Task: estimate the r2SCAN+rVV10 result for the (331) surface of Tl2B12H12 (Fm-3).
Answer: surface energy 0.16 J/m2

Task: estimate the r²SCAN result for ZnIn2Te4 (I-4).
Answer: lowest frequency by r2SCAN among the optical phonons at the zone's centre and the waves that double the cell 29 cm⁻¹